Calculated properties

| Crystal | Symmetry | System | Theory | Remark | Result |
|---|---|---|---|---|---|
| HfIrSi2 | Pmma | - | rSCAN | doubtful: it includes the strain energy of another functional's geometry | formation energy -0.55 eV per atom |
| AgScO2 | P63/mmc, no. 194 | - | PET-OMAD-S (machine-learned potential) | - | volume 13.5 Å³ per atom |
| Co3Ni2Cu3Al8 | Pmm2, no. 25 | - | PBEsol | - | density of states within about 0.4 eV of the Fermi level 0.388 states/eV per atom; spin polarisation near the Fermi level 4.29 %; largest spin moment on one atom 0.403 μB |
| Y4Sb2Te3 | P-43m | - | PET-OMat-S (machine-learned potential) | - | formation energy -0.77 eV per atom |
| NiCuAl | I4mm | - | PBEsol | - | lattice constant a 2.916 Å; lattice constant c 8.271 Å; density 7.048 g/cm³; mean distance to the nearest neighbour 2.455 Å |
| HZO | Cmmm, no. 65 | applied [100]–[010] shear of +2.25% | SevenNet-l3i5+D3(BJ) (machine-learned potential) | without LO-TO splitting | highest zone-center phonon 775 cm⁻¹ |
| Fe2PdPt3Ni2 | Pmmm | - | PBEsol | - | density of states within about 0.2 eV of the Fermi level 0.860 states/eV per atom; spin polarisation near the Fermi level -54.08 %; largest spin moment on one atom 3.090 μB |
| Ge3Si3N8 | P-6 | - | rev-vdW-DF2 | - | electron effective mass 0.36 electron masses |
| Co9Ag2Cu | Pm, no. 6 | - | EAM (force field) | - | shear modulus (Hill average) 45.23 GPa; Young's modulus (Hill average) 123.5 GPa |
| SnZnSe2 | P-6m2, no. 187 | - | r2SCAN+rVV10 | - | electron effective mass 0.60 electron masses |
| germanium disulfide | I-42d, no. 122 | uniaxially strained by +3% along [110], zero transverse strain | HSE06@PBE | - | calculated smallest direct gap 3.577 eV |
| LiNbO3-type InFeO3 | - | - | LAK | not the ground state | largest spin moment on one atom 4.175 μB |
| VMo3C2 | Pc, no. 7 | -2% equibiaxial strain in (001) | PBEsol | - | density of states within about 0.4 eV of the Fermi level 0.555 states/eV per atom; energy relative to the unstrained cell 16.31 meV/atom; mean in-plane stress, positive in tension -11.34 GPa |
| MgIn3 | Pm-3m, no. 221 | - | PBEsol | - | volume 23.8 Å³ per atom |
| GaAl3O6 | R-3 | +2% biaxial strain in the (0001) plane | PBE | - | lattice constant a 5.027 Å; lattice constant c 13.57 Å; density 4.138 g/cm³; mean distance to the nearest neighbour 1.904 Å; shortest distance from Al to its first shell of neighbours 1.881 Å; longest distance from Al to its first shell of neighbours 2.046 Å |
| BaAg4La | F-43m | - | PBEsol | - | density of states within about 0.2 eV of the Fermi level 0.837 states/eV per atom |